## Na4CsI5 (space group Immm)
PET-MAD-S 1.6 (machine-learned potential) results
heat of formation: -1.61 eV atom⁻¹

## orthorhombic CuPtZr₄ (space group Cmmm)
optPBE-vdW results
heat of formation: -0.45 eV atom⁻¹